Calculated properties

Q: What does r²SCAN+rVV10 give for La3Ga3Al in Imm2?
A: The density is 5.89 g/cm³, the energy above competing phases is 7 meV/atom, the cohesive energy is 4.33 eV/atom and the states at Fermi level is 0.52 per eV per atom.

Task: estimate the r²SCAN result for Tl2Ti2O7 in C2/m.
Answer: density 6.37 g/cm³, energy above competing phases 61 meV/atom and cohesive energy 5.16 eV/atom